DFT results

Task: estimate the DFT (LDA) result for a neutral vacancy on the N sublattice (site 8 of 8) in GeSi₂N₄ in Pm (28-atom supercell) (remark: doubtful).
Answer: net magnetic moment of the simulation cell (spin only) 0.387 Bohr magnetons and maximum local spin moment 0.194 Bohr magnetons

Q: What does PBEsol+D3(BJ) give for the (010) face of SnSi₂CGe₂ in Imm2 (slab thickness = 7.8 Å) (remark: doubtful: it includes the strain energy of another functional's geometry)?
A: The surface energy σ is 1.3 J m⁻².